Simulation summary

compound	space group	case	functional	remark	result	measured
monoclinic MoWS2Te2	Cm	(100) in-plane biaxial strain of -0.75%	GW (G0W0@PBEsol)	-	computed bandgap 1.25 eV	-
hexagonal SnCdCa	P-62m	under +1.12% shear between [11-20] and [1-100]	PET-MAD-S 1.6 (machine-learned potential)	-	E_strained − E_unstrained 0.245 meV/atom; σ_shear 0.298 GPa	-
In3GaN4	Pm	-	r²SCAN	-	computed bandgap 0.34 eV	-
trigonal SnSiGe2	P3m1	-	PET-OMat-S (machine-learned potential)	-	V/N 26.0 Å3/atom	-
trigonal Bi4InAu3	P-3m1	-	PET-MAD-S 1.6 (machine-learned potential)	-	lowest zone-centre optic mode frequency (negative when imaginary) 18.20 cm-1	-
Fe2PtPd	Cmmm	at 4 GPa	LDA (VWN)	-	magnetic moment 1.57 μB per atom	-
tetragonal GeSb2Te4 (GST-124)	I-4m2	-	r²SCAN+SOC	doubtful: it includes the strain energy of another functional's geometry	formation energy 0.02 eV per atom	GeSb2Te4 (phase not stated): formation enthalpy -92 kJ/mol
rhombohedral CaBaF4	R-3m	(0001) in-plane biaxial strain of +1%	PBE	-	lattice strain perpendicular to the (0001) planes -0.878 %	-
Mg2HgTe3	I-4m2	-	PBEsol	-	hole effective mass (harmonic mean over directions) 0.249 m0	-
cubic SnSTe	F-43m	-	PBEsol	-	D(E) averaged from about 0.4 eV below to about 0.4 eV above E_F 0.340 states/eV per atom; Voigt–Reuss–Hill shear modulus 7.67 GPa; Hill-averaged Young's modulus 21.45 GPa; single-crystal elastic constant C11 46.97 GPa; single-crystal elastic constant C12 29.12 GPa; single-crystal elastic constant C44 6.93 GPa	-
GeSi5N8	Pm	+0.5% biaxial strain in the (010) plane	PBEsol	-	E_strained − E_unstrained 0.815 meV/atom; half-trace of the in-plane stress tensor (compression negative) 2.603 GPa	-
trigonal GeSi7C8	P3m1	-	LDA	-	computed direct gap E_g,dir 2.841 eV	-
cubic Pt2Na	Fd-3m	with the lattice vectors of CaPt2	CHGNet 0.3.0 (machine-learned potential)	-	lowest zone-centre optic mode frequency (negative when imaginary) 62.29 cm-1	-
orthorhombic Ta3WO8	Pmmm	with the lattice vectors of WV3O8	PBE	-	D(E) averaged from about 0.4 eV below to about 0.4 eV above E_F 0.466 states/eV per atom	-
monoclinic BiBa2SbS6	C2/m	+1.5% [100] uniaxial strain	PBE	-	lattice constant a 12.68 Å; b 7.200 Å; lattice constant c 7.456 Å; mass density 4.765 g/cm³; mean nearest-neighbor separation 2.690 Å; minimum first-shell distance around Bi 2.767 Å	-
hexagonal NbTa3Ti2N6	P-6m2	-	SevenNet-l3i5 (machine-learned potential)	-	lowest zone-centre optic mode frequency (negative when imaginary) 58.10 cm-1	-